Computed values

product state of Mo(cht)(CO)3 → Mo(cht)(CO)2* + CO on amorphous HfO2 with 6.7 OH per nm², reaction Mo(cht)(CO)2* + H2 → Mo(cht)(CO)2(H2) (which leaves the surface), supercell area 1.19 nm², p_gas = 10 Pa by transition-state theory on rev-vdW-DF2//r2SCAN+rVV10 (remark: not checked against measurements; one patch of a glass that a learned potential made; the precursor's own reaction is doubtful; the reference surface relaxed to a lower form; the surface rearranged as it relaxed) → Arrhenius desorption energy E_des of the gaseous product, T = 250 °C 0.71 eV, common logarithm of k_des in s⁻¹ for the volatile product at 250 °C 10.9
clean W(110), tetrakis(dimethylamido)hafnium adsorbed on a full inhibitor layer of pentanenitrile (bound by BuCN → C5H8N* + ½ H2; 2.7 per nm²), lateral cell area: 1.48 nm² by optB88-vdW//r2SCAN+rVV10 (remark: not checked against measurements) → E_ads of the molecule (negative = bound) -1.08 eV
bare TiN(100) slab, reaction HfCl4 → HfCl3* + Cl* at a full inhibitor layer of butanal (bound by butanal → C4H7O* + ½ H2; 5.6 per nm²), less one molecule per cell,, supercell area 1.78 nm², p_gas = 10 Pa by transition-state theory on optB88-vdW//r2SCAN+rVV10 (remark: not checked against measurements; from a constrained structure, not a true saddle; other bonds change too; the top may be a constrained point on the way into the layer; with estimated vibrations) → log10 of the net rate per site in s⁻¹ at 150 °C, ignoring competing reactions -2.4, log10 of the net rate per site in s⁻¹ at 250 °C, ignoring competing reactions -2.0, log10 of the net rate per site in s⁻¹ at 350 °C, ignoring competing reactions -1.8
α-cristobalite SiO2(101) slab terminated with NH2 at 4.9 groups/nm², bis(cyclopentadienyl)ruthenium adsorbed, lateral cell area: 1.63 nm² by transition-state theory on HSE06-D3(BJ)//r2SCAN+rVV10 (remark: not checked against measurements; the slab has a lower form; the surface is metastable, as it has a lower form) → Arrhenius activation energy for molecular desorption (250 °C) 0.73 eV, lg(k_des/s⁻¹), molecular desorption, T = 150 °C 7.7, lg(k_des/s⁻¹), molecular desorption, T = 250 °C 9.4, lg(k_des/s⁻¹), molecular desorption, T = 350 °C 10.5, lg(k_des/s⁻¹), molecular desorption, T = 450 °C 11.3